First-principles data

Compound & Case & Method & Remark & d33 piezoelectric coefficient [pm/V] & d31 piezoelectric coefficient [pm/V] & d32 piezoelectric coefficient [pm/V] & d15 piezoelectric coefficient [pm/V] & d24 piezoelectric coefficient [pm/V] & d33,f of a substrate-clamped film along the c axis [pm/V] \\
\hline
La,H-codoped polar orthorhombic Hf0.5Zr0.5O2 (Pca2₁) with La on 3.12% of cation sites and H on 1.56% of anion sites & cell and ions relaxed to zero stress, single Zr16Hf15LaO63H SQS cell, single-domain state, 1 along the long axis, 3 along P measured from the fluorite phase & LDA & not checked against measurements & -3.2 & -1.1 & -2.3 & -1.8 & 7.8 & -4.39 \\